DFT results

crystal & system & method & remark & result \\
\hline
hydroxylated α-Al$_{2}$O$_{3}$ (0001) facet with bridge-bonded OH at a surface concentration of 15.3/nm² & Al atom (in C3H8AlO2; bonded to 2 O, and to 3 O of the surface) of the adsorbed product of the step O-AlMe(OiPr)* + H2O → O-Al(OH)(OiPr)* + CH4 (earlier: AlMe2(OiPr) monomer binds at O-H and loses Me as CH4), surface coverage 0.73 nm⁻² & HSE06 ΔSCF on r²SCAN+rVV10 geometries & not checked against measurements; the product may have lower forms & E$_{B}$(Al 2p3/2) − E$_{B}$(Al 2p3/2 of gaseous AlMe2(OiPr), site bonded to O and 2 C) -1.75 eV \\
clean RuAl(110) slab & surface Al atom (bonded to 6 Ru and 4 Al, and to Al of the adsorbate; 0.1 Å below the adsorbate-free surface's top heavy atom) beside intact adsorbed AlMe2Cl, surface coverage 1.00 nm⁻² & RPBE ΔSCF on r²SCAN+rVV10 geometries & its lab check passed, but had no case like this; at best metastable, as a reacted form is lower & Al 2p3/2 binding energy shift relative to the substrate peak 0.13 eV \\
bare AlN(10-10) & surface Al atom (bonded to 3 N, and to O of the adsorbate; 0.1 Å below the adsorbate-free surface's top heavy atom) beside intact adsorbed iPrOH, coverage 1.08 per nm² & r²SCAN ΔSCF on r²SCAN+rVV10 geometries & its lab check passed, but had no case like this; at best metastable, as a reacted form is lower & Al 2p3/2 binding energy shift relative to the substrate peak 0.58 eV; Al 2p3/2 BE shift from the substrate line (initial-state part only) 0.35 eV; final-state component of the Al 2p3/2 CLS (referenced to the substrate line) 0.23 eV \\
α-cristobalite SiO$_{2}$(101) surface with 4.9 single silanol groups per nm² & Al atom (in CH5AlN; bonded to N and C, and to 2 O of the surface) of the adsorbed product of the step O-AlMe2* + NH3 → O-AlMe(NH2)* + CH4 (earlier: AlMe3 monomer binds at O-H and loses Me as CH4), surface coverage 0.61 nm⁻² & HSE06 ΔSCF on r²SCAN+rVV10 geometries & not checked against measurements; the product may have lower forms & Al 2p3/2 core-level shift vs. Al bonded to 3 C in gas-phase Al(CH3)3 0.15 eV \\
bare NiAl(110) & surface Al atom (bonded to 6 Ni and 4 Al, and to I of the adsorbate; level with the adsorbate-free surface's top heavy atom; one of 2 alike) beside reacted TiI4 (split into I3Ti (on Ni) and I (on Al and Ni)), coverage 1.08 per nm² & r²SCAN ΔSCF on r²SCAN+rVV10 geometries & its lab check passed, but had no case like this; other products may be lower & Al 2p3/2 binding energy shift relative to the substrate peak 0.22 eV; Al 2p3/2 BE shift from the substrate line (initial-state part only) 0.45 eV; final-state component of the Al 2p3/2 CLS (referenced to the substrate line) -0.23 eV \\